According to rev-vdW-DF2//r2SCAN+rVV10, the reaction HfCl4 → HfCl3* + Cl* at a full inhibitor layer of butylsilane (bound by SiH3(nBu) → SiC4H11* + ½ H2; 4.7 per nm²), less one molecule per cell, on pristine W(110) (surface cell area 1.48 nm²) (remark: not checked against measurements; from a constrained structure, not a true saddle; the reference layer relaxed to a lower form; the top may be a constrained point on the way into the layer) has a saddle-point energy relative to the isolated reactants of 0.10 eV and a shift of the transition-state energy by the inhibitor, inhibited less uninhibited surface, each at its best site of 2.72 eV.
At the rev-vdW-DF2//r2SCAN+rVV10 level, the reaction Ru(CO)3(dmbd·H)* + H2 → RuH(CO)3* + dmbd·H2 on TiN(111), with a full layer of O in the places of the next N, and H on one O in three, carrying the product of O-H* + Ru(dmbd)(CO)3 → O-Ru(CO)3(dmbd·H)* (surface cell area 0.93 nm²) (remark: not checked against measurements; a higher saddle may lie on the way; the reference surface relaxed to a lower form) shows a saddle-point energy relative to the isolated reactants of 0.81 eV.
According to rev-vdW-DF2//r2SCAN+rVV10, the reaction [C5H4N]H* + Ru(EtCp)2 → [C5H4N]Ru(EtCp)* + EtCpH (Ru(EtCp)2 = bis(ethylcyclopentadienyl)ruthenium) at a full inhibitor layer of pyridine (bound by pyridine → C5H4N* + H*; 2.0 per nm²), less one molecule per cell, on amorphous MoO3 slab with a surface OH density of 4.1 per nm², modeling the native oxide on molybdenum (surface cell area 1.46 nm²) (remark: not checked against measurements; a structure isn't fully relaxed; from a constrained structure, not a true saddle; one patch of a glass that a learned potential made) has a saddle-point energy relative to the isolated reactants of 2.25 eV and an activation barrier from the adsorbed state of 3.08 eV.
According to optB88-vdW//r2SCAN+rVV10, the reaction N-H* + Ru(EtCp)2 → N-Ru(EtCp)* + EtCpH (Ru(EtCp)2 = bis(ethylcyclopentadienyl)ruthenium) at a full inhibitor layer of 1,2-ethanedithiol (bound by ethanedithiol + NH2* → C2H5S2* + NH3; 3.4 per nm²), less one molecule per cell, on amorphous Si3N4 with 4.3 NH2 and 4.3 NH per nm² (1.16 nm² cell) (remark: not checked against measurements; a lower path may exist; an unconfirmed saddle; its edge-sharing tetrahedra may be unusually reactive; one patch of a glass that a learned potential made; the reference layer relaxed to a lower form; the slab has a lower form) has a saddle-point energy relative to the isolated reactants of 1.76 eV, an activation barrier from the adsorbed state of 2.87 eV and a shift of the transition-state energy by the inhibitor, inhibited less uninhibited surface, each at its best site of 0.47 eV.
According to r2SCAN+rVV10, the reaction Si(OH)(OtBu)3 → C12H27O4Si* + H* (by O-H scission; Si(OH)(OtBu)3 = tris(tert-butoxy)(hydroxy)silane) at a full inhibitor layer of aniline (bound by aniline → C6H6N* + ½ H2; 1.9 per nm²) on bare Ru(0001) (1.57 nm² cell) (remark: not checked against measurements) has a saddle-point energy relative to the isolated reactants of -0.71 eV, an activation barrier from the adsorbed state of 0.86 eV, a shift of the transition-state energy by the inhibitor, inhibited less uninhibited surface, each at its best site of 0.61 eV and a ΔE_r for forming the adsorbed products from the non-interacting reactants of -1.67 eV.
According to optB88-vdW//r2SCAN+rVV10, the reaction HfCl4 → HfCl3* + Cl* at a full inhibitor layer of p-toluidine (bound by toluidine → C7H8N* + ½ H2; 4.0 per nm²) on pristine Cu(111) (surface cell area 1.48 nm²) (remark: not checked against measurements; the inhibitors move aside, over an unknown barrier; the top may be a constrained point on the way into the layer) has a saddle-point energy relative to the isolated reactants of 0.67 eV and a shift of the transition-state energy by the inhibitor, inhibited less uninhibited surface, each at its best site of 1.38 eV.
At the r2SCAN+rVV10 level, the reaction [C2H6N]* + MoO2Cl2 → Cl* + [C2H6N]MoO2Cl at a full inhibitor layer of (dimethylamino)trimethylsilane (bound by SiMe3(NMe2) + F* → C2H6N* + SiC3H9F; 2.5 per nm²) on amorphous HfO2 surface with 6.7 F atoms per nm² (surface cell area 1.19 nm²) (remark: not checked against measurements; from a constrained structure, not a true saddle; one patch of a glass that a learned potential made; the slab has a lower form) shows a saddle-point energy relative to the isolated reactants of -0.11 eV and an activation barrier from the adsorbed state of 1.26 eV.
At the HSE06-D3(BJ)//r2SCAN+rVV10 level, the reaction O-H* + HfCl4 → O-HfCl3* + HCl at a full inhibitor layer of benzoic acid (bound by PhCOOH + OH* → C7H5O2* + H2O; 3.4 per nm²) on amorphous SiO2 with 4.1 OH/nm² (surface cell area 1.45 nm²) (remark: not checked against measurements; one patch of a glass that a learned potential made; the slab has a lower form) shows a saddle-point energy relative to the isolated reactants of 1.07 eV, an activation barrier from the adsorbed state of 2.12 eV, a shift of the transition-state energy by the inhibitor, inhibited less uninhibited surface, each at its best site of 1.80 eV, a ΔE_r for forming the adsorbed products from the non-interacting reactants of 1.01 eV and an energy of the separated products relative to the separated reactants of 0.53 eV.
According to optB88-vdW//r2SCAN+rVV10, the reaction PH2(tBu) → PH(tBu)* + H* (PH2(tBu) = (tert-butyl)phosphine) on Si0.5Ge0.5(100)-(2×1), with one Cl on each dimer atom (1.22 nm² cell) (remark: r2SCAN+rVV10 missed its lab check on barriers; one random arrangement of the alloy) has a saddle-point energy relative to the isolated reactants of 0.63 eV.
At the rev-vdW-DF2//r2SCAN+rVV10 level, the reaction MoCl5 → MoCl4* + Cl* at a full inhibitor layer of aniline (bound by aniline → C6H6N* + H*; 3.6 per nm²) on clean CoSi2(111) surface with Si-Co-Si trilayer termination (surface cell area 1.10 nm²) (remark: not checked against measurements; an unconfirmed saddle) shows a saddle-point energy relative to the isolated reactants of -0.45 eV and a shift of the transition-state energy by the inhibitor, inhibited less uninhibited surface, each at its best site of 1.91 eV.
According to optB88-vdW//r2SCAN+rVV10, the reaction O-H* + MoO2(acac)2 → O-MoO2(acac)* + Hacac (MoO2(acac)2 = bis(acetylacetonato)dioxomolybdenum) at a full inhibitor layer of (dimethylamino)trimethylsilane (bound by SiMe3(NMe2) + H* → SiC3H9* + C2H7N; 2.7 per nm²), less one molecule per cell, on amorphous Al2O3 with 7.2 OH/nm² (surface cell area 1.11 nm²) (remark: not checked against measurements; one patch of a glass that a learned potential made; the slab has a lower form) has a saddle-point energy relative to the isolated reactants of -0.90 eV, a ΔE_r for forming the adsorbed products from the non-interacting reactants of -1.95 eV and an energy of the separated products relative to the separated reactants of -0.91 eV.
At the rev-vdW-DF2//r2SCAN+rVV10 level, the reaction O-H* + Ru(EtCp)2 → O-Ru(EtCp)* + EtCpH (Ru(EtCp)2 = bis(ethylcyclopentadienyl)ruthenium) at a full inhibitor layer of (dimethylamino)trimethylsilane (bound by SiMe3(NMe2) + H* → SiC3H9* + C2H7N; 2.3 per nm²) on hydroxylated rutile SnO2(110) (4.7 terminal and 4.7 bridging OH per nm²) (surface cell area 1.29 nm²) (remark: not checked against measurements; from a constrained structure, not a true saddle; its electronic state is in doubt; sensitive to the slab's thickness) shows a saddle-point energy relative to the isolated reactants of 5.36 eV, an activation barrier from the adsorbed state of 5.83 eV and a shift of the transition-state energy by the inhibitor, inhibited less uninhibited surface, each at its best site of 4.11 eV.
According to r2SCAN+rVV10, the reaction HfCl4 → HfCl3* + Cl* at a full inhibitor layer of butylphosphonic acid (bound by BuPO3H2 → PC4H10O3* + H*; 2.8 per nm²) on model of the native oxide film on cobalt, wurtzite CoO(0001) with bridging OH at a surface density of 5.7 nm⁻² (surface cell area 1.40 nm²) (remark: not checked against measurements; a higher saddle may lie on the way; from a constrained structure, not a true saddle) has a saddle-point energy relative to the isolated reactants of -1.06 eV, an activation barrier from the adsorbed state of 0.42 eV and a shift of the transition-state energy by the inhibitor, inhibited less uninhibited surface, each at its best site of 1.70 eV.